First-principles data

PBEsol gives configuration 996418 of the +2 charge state of the defect formed by inserting 1 carbon atom(s) and 1 silicon atom(s) into the Si lattice an energy relative to the starting structure of -0.44 eV.